compound  system  method  remark  shortest bond length Ta-F [Å]  longest bond length Ta-F [Å]  bond length Ta-O (to the surface) [Å]  height above the adsorbate-free surface's top heavy atom [Å]
amorphous HfO$_{2}$ with 6.7 OH groups/nm²  Ta atom (bonded to 5 F, and to 2 O of the surface) of intact adsorbed TaF5, coverage 0.84 × 10¹⁴ cm⁻²  r2SCAN+rVV10  one small patch, and a learned potential made the glass  1.86  2.11  2.10  -0.4